DFT results

loss of Cl⁻ from GeCl3(NC4H8) on gas-phase electron attachment to leave neutral GeCl2(NC4H8), ligand: pyrrolidino / PBE0-D3(BJ)//ωB97X-D3(BJ) (remark: not checked against measurements) / thermodynamic threshold (T = 0 K): 0.20 eV
gas-phase dissociative electron attachment e⁻ + GeMeI → GeI + CH3⁻ / B2GP-PLYP-D3(BJ)//ωB97X-D3(BJ) (remark: not checked against measurements) / thermodynamic threshold (T = 0 K): 2.63 eV
gas-phase dissociative ionization e⁻ + GeMe3(dmae) → GeMe3 + dmae⁺ (rearranged) + 2 e⁻, dmae: 2-dimethylaminoethoxo / B2GP-PLYP-D3(BJ)//ωB97X-D3(BJ) (remark: not checked against measurements) / thermodynamic threshold (T = 0 K): 8.86 eV
gas-phase ion-pair formation e⁻ + Hf(NHMe)(OMe)3 → Hf(NHMe)(OMe)2⁺ + OCH3⁻ + e⁻ / B2GP-PLYP-D3(BJ)//ωB97X-D3(BJ) (remark: not checked against measurements) / thermodynamic threshold (T = 0 K): 9.38 eV
gas-phase ion-pair formation e⁻ + W(OMe) → W⁺ + OCH3⁻ + e⁻ / CCSD(T)//ωB97X-D3(BJ) (remark: not checked against measurements; a ground state's spin is unsure) / thermodynamic threshold (T = 0 K): 10.14 eV
the gas-phase dissociative ionization e⁻ + cyclopentanone → C5H7O (SMILES O=C1[CH]CCC1) + H⁺ + 2 e⁻ / r²SCAN-D4//ωB97X-D3(BJ) / thermodynamic threshold (T = 0 K): 17.22 eV
gas-phase dissociative ionization e⁻ + Hf(NEtMe) → Hf + NEtMe⁺ (rearranged) + 2 e⁻ / r²SCAN-D4//ωB97X-D3(BJ) (remark: not checked against measurements; an atom's spin-orbit lowering may be too small) / thermodynamic threshold (T = 0 K): 9.18 eV
the gas-phase dissociative electron attachment e⁻ + Co(CO)2(NO)(PH3) → Co(CO)2(PH3) + NO⁻ / r²SCAN-D4//ωB97X-D3(BJ) (remark: not checked against measurements) / thermodynamic threshold (T = 0 K): 2.44 eV
dissociative electron ionisation of an isolated CuHCl molecule giving neutral CuCl, H⁺ and 2 outgoing electrons / r²SCAN-D4//ωB97X-D3(BJ) (remark: not checked against measurements) / thermodynamic threshold (T = 0 K): 15.31 eV
gas-phase ion-pair dissociation e⁻ + CHF=CH → CHFC⁺ + H⁻ + e⁻, parent molecule: 2-fluorovinyl radical / B2GP-PLYP-D3(BJ)//ωB97X-D3(BJ) (remark: not checked against measurements) / thermodynamic threshold (T = 0 K): 14.57 eV
the gas-phase dissociative ionization e⁻ + Hacnac → CH3NHC(CH)CH3⁺ (rearranged) + CH3CO + 2 e⁻, parent molecule: 4-methylamino-3-penten-2-one / ωB97M-V//ωB97X-D3(BJ) / thermodynamic threshold (T = 0 K): 9.18 eV
the gas-phase ion-pair formation e⁻ + SiCl2BrI → SiCl2Br⁺ + I⁻ + e⁻ / B2GP-PLYP-D3(BJ)//ωB97X-D3(BJ) (remark: not checked against measurements) / thermodynamic threshold (T = 0 K): 7.85 eV
loss of F⁻ from CHF2O on gas-phase electron attachment to leave neutral HCOF, parent molecule: difluoromethoxy radical / r²SCAN-D4//ωB97X-D3(BJ) (remark: not checked against measurements) / thermodynamic threshold (T = 0 K): -1.97 eV
gas-phase ion-pair dissociation e⁻ + IrF2Cl → IrFCl⁺ + F⁻ + e⁻ / CCSD(T)//ωB97X-D3(BJ) (remark: not checked against measurements) / thermodynamic threshold (T = 0 K): 10.12 eV
e + As(CF3) → As+ + CF3- + e (ion-pair production, gas phase) / CCSD(T)//ωB97X-D3(BJ) (remark: not checked against measurements; an atom's spin-orbit lowering may be too small) / thermodynamic threshold (T = 0 K): 10.27 eV
loss of F⁻ from CH2FI on gas-phase electron attachment to leave neutral CH2I / CCSD(T)//ωB97X-D3(BJ) (remark: not checked against measurements) / thermodynamic threshold (T = 0 K): 1.22 eV
electron-induced heterolysis IrF3(OH) → IrF3⁺ + OH⁻ in the gas phase / r²SCAN-D4//ωB97X-D3(BJ) (remark: not checked against measurements; includes a large, rough spin-orbit shift; a ground state's spin is unsure) / thermodynamic threshold (T = 0 K): 12.60 eV
gas-phase dissociative ionization e⁻ + BMe2(AsH3) → BMe2⁺ + AsH3 + 2 e⁻ / CCSD(T)//ωB97X-D3(BJ) (remark: not checked against measurements; the neutral has a lower form) / thermodynamic threshold (T = 0 K): 6.53 eV
dissociative attachment process e + WCl5(SH) → Cl + WCl4(SH)⁻ in the gas phase / r²SCAN-D4//ωB97X-D3(BJ) (remark: not checked against measurements) / thermodynamic threshold (T = 0 K): -0.89 eV
the gas-phase dissociative electron attachment e⁻ + PHCl2 → PCl2⁻ + H / B2GP-PLYP-D3(BJ)//ωB97X-D3(BJ) (remark: not checked against measurements) / thermodynamic threshold (T = 0 K): 1.42 eV
gas-phase dissociative electron attachment e⁻ + SiH3CH2SiH2Me → CH3SiH2CH2SiH2 + H⁻, parent molecule: 1,3-disilabutane / PBE0-D3(BJ)//ωB97X-D3(BJ) (remark: not checked against measurements) / thermodynamic threshold (T = 0 K): 3.10 eV
electron-induced ion-pair dissociation of gaseous HfCl4(OH2) into H2O⁺ and HfCl4⁻ / PBE0-D3(BJ)//ωB97X-D3(BJ) (remark: not checked against measurements) / thermodynamic threshold (T = 0 K): 11.87 eV
gas-phase dissociative electron attachment e⁻ + tmeda → CH2NMe2⁻ + CH2NMe2, parent molecule: tetramethylethylenediamine / CCSD(T)//ωB97X-D3(BJ) (remark: not checked against measurements) / thermodynamic threshold (T = 0 K): 3.28 eV
gas-phase dissociative electron attachment e⁻ + ZrCl3(OPh) → ZrCl2(OPh) + Cl⁻ / B2GP-PLYP-D3(BJ)//ωB97X-D3(BJ) (remark: not checked against measurements) / thermodynamic threshold (T = 0 K): 1.52 eV
the gas-phase dissociative electron attachment e⁻ + AlMe3(PH3) → AlMe3⁻ + PH3 / ωB97M-V//ωB97X-D3(BJ) (remark: not checked against measurements) / thermodynamic threshold (T = 0 K): 0.56 eV
gas-phase dissociative electron attachment e⁻ + ZnCl(dmae) → ZnCl + dmae⁻, dmae: 2-dimethylaminoethoxo / ωB97M-V//ωB97X-D3(BJ) (remark: not checked against measurements) / thermodynamic threshold (T = 0 K): 2.50 eV
gas-phase ion-pair dissociation e⁻ + SiF3O → SiOF2⁺ + F⁻ + e⁻ / r²SCAN-D4//ωB97X-D3(BJ) (remark: not checked against measurements) / thermodynamic threshold (T = 0 K): 12.49 eV
the gas-phase dissociative ionization e⁻ + HfCpF3 → HfF3⁺ + Cp + 2 e⁻ / B2GP-PLYP-D3(BJ)//ωB97X-D3(BJ) (remark: not checked against measurements) / thermodynamic threshold (T = 0 K): 12.54 eV
gas-phase ion-pair dissociation e⁻ + SiHFBr2 → SiFBr2⁺ + H⁻ + e⁻ / PBE0-D3(BJ)//ωB97X-D3(BJ) (remark: not checked against measurements) / thermodynamic threshold (T = 0 K): 11.10 eV
the gas-phase dissociative ionization e⁻ + GeMe3(OCH2CF3) → GeMe3 + OCH2CF3⁺ (rearranged) + 2 e⁻ / ωB97M-V//ωB97X-D3(BJ) (remark: not checked against measurements) / thermodynamic threshold (T = 0 K): 11.96 eV
the gas-phase dissociative electron attachment e⁻ + FeCl → Fe + Cl⁻ / ωB97M-V//ωB97X-D3(BJ) (remark: not checked against measurements; a ground state's spin is unsure) / thermodynamic threshold (T = 0 K): -0.25 eV
gas-phase dissociative electron attachment e⁻ + GaH3(NHMe2) → GaH3⁻ + HNMe2 / r²SCAN-D4//ωB97X-D3(BJ) (remark: not checked against measurements) / thermodynamic threshold (T = 0 K): 0.65 eV